Q: What does r2SCAN give for La4SbN2 in P21/m?
A: The DOS within ~0.4 eV of EF is 0.588 states/eV per atom.

Task: estimate the HISS result for Ti2Ta2CoAl7 in Imm2.
Answer: DOS within ~0.4 eV of EF 0.319 states/eV per atom, DOS spin polarization near EF -3.18 % and maximum local spin moment 1.933 μ_B